DFT results

We ran r2SCAN meta-GGA on O48 Os1 Si16 Sn7 (P2) and found that its V/N is 12 A^3/atom.

When As2 Os3 S4 (P21/c) is calculated with r2SCAN meta-GGA, the V/N is 16 A^3/atom.

We ran r2SCAN meta-GGA on O24 Si1 Sr23 (Pm) and found that its V/N is 17 A^3/atom.

When CoAl3O6 (Cm) is calculated with r2SCAN meta-GGA, the V/N is 9 A^3/atom.

We ran r2SCAN meta-GGA on Ni3Ga (Pm-3m) and found that its V/N is 11 A^3/atom.

We ran r²SCAN+rVV10 on Rb1 S1 Se1 (P-1) and found that its V/N is 32 A^3/atom.

We ran r²SCAN+rVV10 on In1 K9 N60 Rb10 (P1) and found that its V/N is 17 A^3/atom.

When Cd1 In2 S8 Zr2 (C2221) is calculated with r²SCAN+rVV10, the V/N is 24 A^3/atom.

When Ga1 Hg1 O2 (C2/m) is calculated with r2SCAN meta-GGA, the V/N is 14 A^3/atom.

We ran r2SCAN meta-GGA on Ba1 Ga1 N3 Ta1 Y1 (P21/m) and found that its V/N is 18 A^3/atom.

When Ga3 Ni4 Y2 (Cmce) is calculated with r2SCAN meta-GGA, the V/N is 15 A^3/atom.

When MgGa2O4 (Imma) is calculated with HSE06 hybrid DFT, the V/N is 10 A^3/atom.

When P9 Y2 Zr6 (P-31m) is calculated with r2SCAN meta-GGA, the V/N is 21 A^3/atom.

When Cs1 Rh48 Te8 (P-42m) is calculated with r²SCAN+rVV10, the V/N is 17 A^3/atom.

When Cs7LiPt4Br8Cl16 (Cmm2) is calculated with HSEsol, the V/N is 31 A^3/atom.

We ran r2SCAN meta-GGA on In8 Pd51 V5 (I4mm) and found that its V/N is 15 A^3/atom.